| Crystal | Space group | System | Theory | Remark | Result |
|---|---|---|---|---|---|
| H interstitial in amorphous In-Ga-O (In:Ga = 2:1) | - | mean over samples, Fermi level at the conduction band minimum, against ½H₂ | r2SCAN | a learned potential made the glass; the activation energy is too high, to judge by measurements | lowest formation energy plus long-range migration barrier (charge +1) -0.08 eV |
| cubic yttrium sesquioxide | - | fluorine substituting for oxygen, μ_tot(q = 0) = 1 μB, μ_tot(q = -1) = 0 μB, q = 0 in a metastable atomic configuration | r2SCAN | it has rearranged away from the named sites; such values missed their lab check | relaxation energy (charge 0, from the geometry of charge -1) 0.77 eV; Huang Rhys factor (charge 0, from the geometry of charge -1) 18; effective phonon energy (charge 0, along the 0/-1 configuration coordinate) 34 meV; relaxation energy (charge -1, from the geometry of charge 0) 0.72 eV; Huang Rhys factor (charge -1, from the geometry of charge 0) 17; effective phonon energy (charge -1, along the 0/-1 configuration coordinate) 33 meV |
| amorphous Ga-Zn oxide (Ga:Zn = 1:1) | - | Ga atom (bonded to 5 O; 2.59 Å from the defect) at interstitial H (charge -1; as a hydroxyl; nearest metals Ga at 2.5 Å, Ga at 2.6 Å, Zn at 2.6 Å, Zn at 2.9 Å and Zn at 3.4 Å) | r2SCAN | such values missed their lab check; a learned potential made the glass; metals trap two of the electrons; includes a lasting rearrangement of the glass | quadrupole coupling C_Q of ⁷¹Ga -5.1 MHz; field-gradient asymmetry η 0.74 |
| vanadium(III) nitride (VN) | P6̄m2 | vacancy-mediated migration of zinc, at a V lattice site with a paired V vacancy, rich limits bounded by the pure elements or by spontaneously forming vacancies, no competing compounds included | r2SCAN | this method missed its lab check; a structure wasn't relaxed in its final electronic state; diffusion in real samples may be far faster | activation energy of diffusion with equilibrium vacancies (V-rich) 6.66 eV; activation energy of diffusion with equilibrium vacancies (N-rich) 3.95 eV |
| the gas-phase ligand exchange Co(CH2CHCH2)(CO)3 + BCl3 → CoCl(CO)3 + BCl2CH2CHCH2 | - | - | r2SCAN-D4//ωB97X-D3(BJ) | not checked against measurements; part of the path wasn't followed, so the barrier may be higher | transition-state enthalpy at 298 K (relative to the separated reactants, singlet path, step 1 of 2) 99.5 kJ/mol |
| 3.12 cat.% Mg-doped tetragonal ZrO₂ (P42/nmc) with 1.56% compensating plus 3.12% uncompensated vacancies on the O sites | - | zero external stress, random alloy modelled by one Zr₃₁MgO₆₁ SQS | r2SCAN | not checked against measurements | shortest edge of the pseudocubic cell 5.086 Å; middle edge of the pseudocubic cell 5.086 Å; longest edge of the pseudocubic cell 5.201 Å |
| gaseous VO2(OH) | - | name: hydroxodioxovanadium | G0W0@ωB97X-D3(BJ)//ωB97X-D3(BJ) | not checked against measurements | binding energy of occupied level 7 (counted from the highest, with levels of like energy grouped) 14.4 eV; binding energy of occupied level 8 (counted from the highest, with levels of like energy grouped) 17.6 eV; binding energy of occupied level 9 (counted from the highest, with levels of like energy grouped) 28.3 eV; binding energy of occupied level 10 (counted from the highest, with levels of like energy grouped) 31.2 eV |
| perovskite SrTiO₃:Nd,Al (1 Nd_Sr + 1 Al_Ti per 8 f.u.) | - | one SQS supercell relaxed to zero stress, P1 symmetry | HSE06 on r2SCAN+rVV10 geometries | not checked against measurements; 4f levels left out | calculated band gap 3.51 eV |